formula	symmetry	system	theory	remark	result
Cu2CdGeTe4	I-42m, tetragonal	(001) in-plane biaxial strain of +1.2%	B3LYP	-	calculated E_g^dir 0.890 eV
SmTi2AlN	P4/mmm	at 4.5 GPa	PBEsol	-	DOS within ~0.2 eV of E_F 1.783 states/eV per atom; spin polarization near E_F 58.01 %; largest atomic spin magnetic moment 5.252 μB
Ba2CdP2	Cmc21	-	HSE06	-	calculated energy band gap 1.39 eV
K2NaGeOF5	I4mm	+1.5% biaxial strain in the (110) plane	HSE06	-	calculated E_g^dir 5.300 eV; directional harmonic mean hole mass ⟨1/m_h*⟩⁻¹ 3.028 m_0; energy difference ΔE with respect to the unstrained lattice 1.005 meV atom⁻¹; avg. in-plane stress (+ = tension) 1.086 GPa
Sr2FeAsO6	I4/m	spins alternating (101) planes	PBEsol	-	calculated energy band gap 0.85 eV
Ca2WInO6	Fm-3m, cubic	at 2 gigapascals	PBEsol	doubtful: the average over energy may be far from the value at the Fermi level itself, and can even change the other way	DOS within ~0.2 eV of E_F 0.700 states/eV per atom
CaIr2Pb7	I4/mmm	-	PBEsol	-	min. optical phonon freq. at Γ (imag. as negative) 29.60 1/cm
CuIn4MnSe8	R3m, rhombohedral	-	HSE06	-	calculated energy band gap 0.00 eV
TlI-type stannous sulfide	-	uniaxially strained by +1.6% along [010], zero transverse strain	LDA	-	median photon energy of the optical transitions 2.444 eV
Zr2PdAuGa4	Amm2	-	r2SCAN	-	ρ 9.245 g/cm3; mean NN distance 2.619 Å; a 6.422 Å; b 4.204 Å; lattice constant c 10.18 Å; avg. NN distance at the Zr site (17 neighbors) 3.176 Å
MgCoCuZn	Pmmm, orthorhombic	same cell size and shape as MgRhCuZn	AM05	-	calculated energy band gap 0.00 eV
Ag3PSe4	P-43m, cubic	-	r2SCAN	-	DOS within ~0.2 eV of E_F 0.116 states/eV per atom; Voigt–Reuss–Hill shear modulus 10.40 GPa; Young's modulus (Voigt–Reuss–Hill average) 29.21 GPa; C11 60.26 GPa; C12 46.32 GPa; C44 13.60 GPa
Al4PBiSb2	I-42m, tetragonal	-	MACE-MPA-0 (machine-learned potential)	-	bulk modulus B_0 57 GPa
Sr2HfNbSe6	P4/mmm, tetragonal	-	r2SCAN+rVV10	-	DOS within ~0.2 eV of E_F 0.271 states/eV per atom
BaTl2O4	Cmcm, orthorhombic	+1% uniaxial strain parallel to [001]	PET-OMAD-S (machine-learned potential)	-	volume per atom 15.6 Å³/atom
Na2AuCoO4	Pm, monoclinic	at 4 gigapascals	vdW-DF-C09	-	net magnetic moment μ 0.00 μ_B/atom